{"formula": "orthorhombic intermetallic CoRh3Fe2Ga2", "sg": "Fmmm", "xc": "DFT (PBEsol)", "energy relative to the composition-weighted average of Co2FeGa and Rh2FeGa in their P4/mmm forms [meV per atom]": 22.35, "Poisson's ratio νH in the Hill approximation": 0.325, "vL (polycrystal) [km/s]": 5.703, "transverse sound velocity vt of the polycrystalline aggregate [km/s]": 2.904, "Debye temperature from elastic constants [K]": 414.6}